DFT results

HSE06 hybrid DFT gives La(Hf)-W(Hf) in monoclinic hafnium oxide (space group P2_1/c, no. 14) (charge 0, spin 1/2, about C1 symmetry, nucleus: O with 1 W at 1.93 Å, 1 Hf at 2.09 Å and 1 La at 2.44 Å, 1.93 Å from the atom with the most spin) a principal ¹⁷O hyperfine value (smallest in size) of 8.57 MHz, a principal ¹⁷O hyperfine value (middle in size) of 10.6 MHz, a principal ¹⁷O hyperfine value (largest in size) of -18.3 MHz and a core-polarization part of the isotropic ¹⁷O hyperfine coupling of 5.07 MHz.